Computed values

crystal, symmetry, system, theory, remark, mh* (harmonic average over directions) [m0]
hafnium platinum nickel germanide Hf4Pt3NiGe4, "R3m, no. 160", fixed Ti4Pt3NiGe4 cell, SCAN, -, 0.498
magnesium titanium oxide MgTiO3, "P4mm, no. 99", -, PBE+U, doubtful, 1.481
CsCaF3, Pm-3m, on the lattice of CsPbF3, PBEsol, doubtful, 3.674
ordered Hf0.5Zr0.5SiO4, "Amm2, no. 38", under an applied pressure of 1.5 GPa, PBEsol, -, 1.255